First-principles data

r2SCAN gives a CaLaGe3(101) slab (Cmcm) an electron work function of 3.5 eV.
r2SCAN gives PbBi2Nb2O9 (Cmc2_1) an incompressibility of 66 GPa.
r2SCAN gives Li5Hf13N16 (P2/m) an incompressibility of 212 GPa.
r2SCAN+rVV10 gives LaAlN2 (Pmmn) (spin polarisation off) a volumetric mass density of 6.14 g/cc and a cohesive energy E_c of 5.96 eV per atom.
r2SCAN predicts that LiZn8GaSe2S8 (P21) has a volume of 20 Å^3/atom.
a learned potential, on slabs that it relaxed and DFT didn't gives trirutile Al2TeO6 (face: (0 0 1)) a weighted surface energy ⟨γ⟩ from the Wulff construction (slabs optimised with an ML potential, not with DFT) of 1.78 J/m2, a Wulff area fraction of the main facet family from slabs relaxed with a machine-learning potential but not with DFT of 73 %, a Wulff shape flatness (MLIP-relaxed slabs, no DFT relaxation) of 1, an equilibrium crystal shape (ECS) elongation from MLFF-relaxed slabs without DFT relaxation of 1.28, a Wulff shape sphericity (MLIP-relaxed slabs, no DFT relaxation) of 0.91 and an A({001})/A_total in the Wulff construction (slabs relaxed by MLIP only, not DFT) of 9 %.
r2SCAN gives Be3AlN3 (P6_3/mmc) a volumetric mass density of 3.16 g/cc, a signed distance to the hull of all other phases (positive above) of 71 meV/atom and a cohesive energy E_c of 5.45 eV per atom.
RPBE predicts that a La4Bi3Te(001) slab (I4/mmm) (remark: on the LaBi side of (001), next to Bi and La) has a RPBE dissociative adsorption energy of N2 (adjacent fragments) of 0.46 eV.
r2SCAN gives CoGa2 (Fddd) an elastic shear modulus of 51 GPa and an elastic modulus of 136 GPa.
HSE06 gives In2(TeO3)3 (P6_3/m) a calculated VBM–CBM gap of 4.8 eV.
r2SCANh gives In16Ga15Si2P31 (Pm) a calculated VBM–CBM gap of 0.7 eV.
RPBE predicts that a Hf7Rh2B11(010) slab (Cmcm) has a DFT (RPBE) adsorption energy for O* of -0.60 eV, an OH adsorption energy (RPBE) of -0.14 eV and a RPBE adsorption energy difference ΔE_O − ΔE_OH of -0.46 eV.
LDA gives a Co3Ni3GeP2(11-21) slab (P-62m) (spin polarisation off) a surface formation energy of 2.0 J/m2.
r2SCAN gives Co2NiCuAl6 (P3m1) (slab: large) (remark: −1.11 eV on another face) a ΔE(H*) − ΔE(CH3*) computed with r2SCAN of -0.85 eV.
r2SCAN+rVV10 gives Pd2ZnPb2 (Cmce) a volumetric mass density of 11.59 g/cc, a cohesive energy E_c of 3.63 eV per atom and a DOS at E_F of 0.477 per eV per atom.
r2SCAN+rVV10 gives Sc2SiAs (Cmcm) a net magnetization of 0.0 μB/atom.